Calculated properties

According to PBEsol, MgCd4Te5 (R3m) has a calculated band gap of 0.86 eV.

At the r2SCAN level, C5Ta2W3 (Amm2, orthorhombic) shows a calculated band gap of 0.00 eV.